Simulation summary

| formula | case | theory | remark | result |
|---|---|---|---|---|
| Be-doped layered hexagonal ZnO (25% of cation sites, layers held flat) | lattice-matched in plane to wurtzite (0001), biaxially strained by -1%, one SQS supercell (Zn$_{36}$Be$_{12}$O$_{48}$) | r²SCAN+rVV10 | - | cell volume per cation 20.84 Å³; axial ratio 1.684; mean in-plane stress (tensile positive) -14.2 GPa |
| Hf$_{0.5}$Zr$_{0.5}$O$_{2}$:(Ge,Ce) in the polar Pca2₁ phase, on 6.25% and 6.25% of cation sites respectively | no applied stress, one quasirandom Hf$_{14}$Zr$_{14}$Ge$_{2}$Ce$_{2}$O$_{64}$ supercell, single-domain homogeneous reversal, Pbcm-mediated, O crossing from one side of the cation planes to the other | r²SCAN+rVV10 | - | transition-state cell volume normalized per cation site 32.90 Å³; computed E$_{gap}$ (at the transition state) 2.31 eV |
| polar Pca2₁ Hf$_{0.5}$Zr$_{0.5}$O$_{2}$ containing Tb on 18.8% of cation sites together with compensating O-site vacancies on 4.69% of O sites | stress-free, Hf$_{13}$Zr$_{13}$Tb$_{6}$O$_{61}$ SQS supercell, one configuration | r²SCAN+rVV10 | the polar phase is strongly distorted; a more distorted form of the stress-free polar phase is lower | cell volume per cation 34.65 Å³; avg. polar displacement of anions vs. ideal fluorite lattice sites 0.184 Å |
| layered hexagonal phase of AlN containing gallium at 4.17% and lutetium at 4.17% of the cation sites, constrained to stay flat | stress-free, Al$_{44}$Ga$_{2}$Lu$_{2}$N$_{48}$ SQS supercell, one configuration | r²SCAN+rVV10 | - | cell volume per cation 19.97 Å³; axial ratio 1.263 |
| polar orthorhombic (Pca21) HfO2 with Sc on 3.12% of the cation sites and V on 3.12% of the cation sites | stress-free, one quasi-random Hf30ScVO64 cell, uniform polarization reversal with the polar and spacer layers swapping roles | r²SCAN+rVV10 | another path to the same state is lower | transition-state cell volume normalized per cation site 35.03 Å³; computed E$_{gap}$ (at the transition state) 2.46 eV |
| orthorhombic Pca2₁ Hf$_{0.5}$Zr$_{0.5}$O$_{2}$ | (101) film, -3% biaxial strain, Hf$_{16}$Zr$_{16}$O$_{64}$ SQS cell, homogeneous polarization switching via Pbcm with O crossing the cation planes | r²SCAN+rVV10 | - | transition-state cell volume normalized per cation site 31.81 Å³; computed E$_{gap}$ (at the transition state) 4.69 eV |
| wurtzite ZnO with 8.33% Co on the cation sublattice | zero pressure, single Zn$_{44}$Co$_{4}$O$_{48}$ SQS realization, lowest switching path found with all atoms free to move independently, 48 f.u. | r²SCAN+rVV10 | - | transition-state cell volume normalized per cation site 23.89 Å³; c/a ratio at the transition state 1.601 |
| B and Y co-doped wurtzite AlN (4.17% and 4.17% of cation sites, respectively) | stress-free, one Al$_{44}$B$_{2}$Y$_{2}$N$_{48}$ SQS, homogeneous ferroelectric reversal along the path through the layered-hexagonal nonpolar reference | r²SCAN+rVV10 | - | transition-state cell volume normalized per cation site 19.80 Å³; c/a ratio at the transition state 1.295; computed E$_{gap}$ (at the transition state) 3.32 eV |